First-principles data

Crystal  Case  Method  Remark  Result
thermal ALD of CuAl2 on Al-terminated θ-CuAl2(001) from [Cu(iPr-amd)]2, then Al(CH3)2Cl, then H2  doses: 10 Pa for 2 s then 100 Pa for 10 s then 100 Pa for 10 s, with 5 s purges, iPr-amd: N,N'-diisopropylacetamidinate  a mean-field microkinetic model on rev-vdW-DF2 (worse than guessing on published processes)  this model missed its lab check; the precursor already loosens a ligand as it lands; the model has no sink for the precursor's carbon, so any that stays limits growth; saturation is unsure, as dense layers rebuild the surface; no growth of CuAl2, with solid AlN favoured; that may be false, as this functional puts deposition too far uphill  net growth per cycle (GPC) of Al at 100 °C 0.00 atoms/nm²; net growth per cycle (GPC) of Cu at 100 °C 0.00 atoms/nm²; net growth per cycle (GPC) of Al at 400 °C 0.00 atoms/nm²; net growth per cycle (GPC) of Cu at 400 °C 0.00 atoms/nm²
thermal ALD of Al3Ti on Al-terminated Al3Ti(110) using TiI4, AlCl3 and H2 in sequence  doses: 10 Pa for 2 s then 100 Pa for 10 s then 100 Pa for 10 s, with 5 s purges  a mean-field microkinetic model on r2SCAN+rVV10//rev-vdW-DF2 (worse than guessing on published processes)  this model missed its lab check; saturation is unsure, as dense layers rebuild the surface; no growth of Al3Ti; that may be false, as this functional puts deposition too far uphill; not yet steady  net growth per cycle (GPC) of Al at 100 °C -0.0081 atoms/nm²; net growth per cycle (GPC) of Ti at 100 °C 0.0067 atoms/nm²
thermal ALD of TiAl on Al-terminated γ-TiAl(110) from Ti(CH3CH(CH3)O)4, then Al(CH3CH(CH2)CH3)3  doses: 10 Pa for 2 s then 100 Pa for 10 s, with 5 s purges  a mean-field microkinetic model on optB88-vdW//rev-vdW-DF2 (worse than guessing on published processes)  this model missed its lab check; the model has no sink for the precursor's carbon, so any that stays limits growth; saturation is unsure, as dense layers rebuild the surface; no growth of TiAl, with solid TiC favoured; that may be false, as this functional puts deposition too far uphill  net growth per cycle (GPC) of Al at 100 °C 0.00 atoms/nm²; net growth per cycle (GPC) of Ti at 100 °C 0.00 atoms/nm²
thermal ALD of RuAl on Al-terminated RuAl(100) from Ru(chd)(CO)3, then Al(CH3)2Cl, then H2  doses: 10 Pa for 2 s then 100 Pa for 10 s then 100 Pa for 10 s, with 5 s purges, chd: 1,3-cyclohexadiene  a mean-field microkinetic model on RPBE//rev-vdW-DF2 (worse than guessing on published processes)  this model missed its lab check; growth from the precursor alone may be false; the model has no sink for the precursor's carbon, so any that stays limits growth; the cycles deposit an excess of the co-reactant's metal; the co-reactant alone keeps depositing its own metal  net growth per cycle (GPC) of Al at 300 °C 2.5 atoms/nm²; net growth per cycle (GPC) of Ru at 300 °C 0.00 atoms/nm²; net growth per cycle (GPC) of Al at 400 °C 96 atoms/nm²; net growth per cycle (GPC) of Ru at 400 °C 0.00 atoms/nm²